rev-vdW-DF2 predicts that the band of the antisymmetric N-H stretch of weakly hydrogen-bonded NH2 bonded to Si (7 modes per cell) at the reacting site before the step N-H* + HfCl4 → N-HfCl3* + HCl on α-cristobalite SiO2(101) with 4.9 NH2 per nm² (1.6 nm² cell) (remark: such values missed their lab check in r2SCAN+rVV10; one of several forms of this termination) has a harmonic wavenumber (intensity-weighted mean) of 3484 cm-1. r2SCAN with HSE06 band edges gives platinum replacing silicon (PtSi) in beta-Si3N4 (remark: spin-orbit coupling matters here, and is left out; less sure for a partly filled d or f shell; a charge may not be stable; the carriers may be the host's own; the host's gap may be too narrow) a transition level above valence band (+2/+1) of 0.21 eV and a transition level below conduction band (+2/+1) of 5.55 eV. scalar-relativistic ωB97M-V predicts that an isolated neutral P–Ag atom pair (lowest state found, E(AB) − E(A) − E(B)) (remark: not checked against measurements) has an interaction energy (1.2 Å apart) of 40.84 eV, an interaction energy (1.3 Å apart) of 25.83 eV, an interaction energy (1.4 Å apart) of 16.18 eV, an interaction energy (1.5 Å apart) of 9.849 eV, an interaction energy (1.6 Å apart) of 5.641 eV and an interaction energy (1.8 Å apart) of 0.999 eV. r2SCAN+rVV10 predicts that tetragonal ZrO2 in P42/nmc with La at 6.25% and Ga at 6.25% of the cation sites and O vacancies at 3.12% of the O sites for charge neutrality (no applied stress, one SQS realization with cell contents Zr28La2Ga2O62) has a volume per cation site of 34.12 Å³.